DFT results

a-SiO₂ with a surface OH coverage of 4.1 per nm², methoxo(methyl)bis(methylcyclopentadienyl)hafnium adsorbed on a full inhibitor layer of acetic acid (bound by AcOH + OH* → C2H3O2* + H2O; 3.4 per nm²), 1.45 nm² cell
functional: transition-state theory on rev-vdW-DF2//r2SCAN+rVV10
remark: not checked against measurements; one patch of a glass that a learned potential made; the slab has a lower form; with estimated vibrations
k_B T² d ln k_des/dT for molecular desorption at 250 °C: 0.65 eV
log10 of the rate constant for non-dissociative desorption in s⁻¹ at 150 °C: 11.0
log10 of the rate constant for non-dissociative desorption in s⁻¹ at 250 °C: 12.5

β-Si₃N₄(0001) slab carrying 6.0 OH and 6.0 NH surface groups per nm², ethanol adsorbed, 1.50 nm² cell
functional: transition-state theory on optB88-vdW//r2SCAN+rVV10
remark: not checked against measurements; the slab has a lower form
k_B T² d ln k_des/dT for molecular desorption at 250 °C: 0.72 eV
log10 of the rate constant for non-dissociative desorption in s⁻¹ at 150 °C: 8.1
log10 of the rate constant for non-dissociative desorption in s⁻¹ at 250 °C: 9.7
log10 of the rate constant for non-dissociative desorption in s⁻¹ at 350 °C: 10.9
log10 of the rate constant for non-dissociative desorption in s⁻¹ at 450 °C: 11.6